Simulation summary

mBEEF predicts that TlGaAl3O8 (space group Cm) (remark: doubtful: it includes the strain energy of another functional's geometry) has a formation energy per atom of -2.32 eV per atom. HSE06 predicts that rhombohedral ScGa6As7 (space group R3m, No. 160) has a formation energy per atom of -0.54 eV per atom. PBEsol gives orthorhombic Cu2SnSe2Te (space group Imm2, No. 44) a formation energy per atom of -0.19 eV per atom. MS1 predicts that rhombohedral NaScTe2 (space group R-3m, No. 166) has a formation energy per atom of -1.29 eV per atom. PBEsol gives rhombohedral In7NAs6 (space group R3m, No. 160) a formation energy per atom of -0.07 eV per atom. SCAN+rVV10 predicts that Sn8Bi2AsP3 (space group Pm) (remark: doubtful: it includes the strain energy of another functional's geometry) has a formation energy per atom of 0.06 eV per atom. HSE06 gives NbCrN (space group P4/nmm) a formation energy per atom of -0.53 eV per atom. PBEsol gives CsGaBr6 (space group P1) a formation energy per atom of -1.09 eV per atom. OFR2 predicts that tetragonal Sr4MgSe5 (space group I4/mmm, No. 139) (remark: doubtful: it includes the strain energy of another functional's geometry) has a formation energy per atom of -1.96 eV per atom. LDA predicts that cubic Mg2NiLi (space group Fm-3m, No. 225) has a formation energy per atom of -0.11 eV per atom. r2SCAN predicts that Ba4Zn6AlTlSn8 (space group I-42m) has a formation energy per atom of -0.44 eV per atom. r2SCAN gives SrLaCd2Si2 (space group Pmma) a formation energy per atom of -0.48 eV per atom. SevenNet-l3i5 (machine-learned potential) predicts that cubic NaAg3HfTe4 (space group P-43m, No. 215) has a formation energy per atom of -0.53 eV per atom. LDA predicts that monoclinic Ag8In2Sb (space group C2/m, No. 12) (remark: doubtful: it includes the strain energy of another functional's geometry) has a formation energy per atom of 0.10 eV per atom. PET-OMAD-S+D3(BJ) (machine-learned potential) gives monoclinic AlGaSe2 (space group Cm, No. 8) a formation energy per atom of -0.57 eV per atom. r2SCAN-L predicts that tetragonal V5CoSi2 (space group P-4m2, No. 115) (remark: doubtful: it includes the strain energy of another functional's geometry) has a formation energy per atom of -0.45 eV per atom.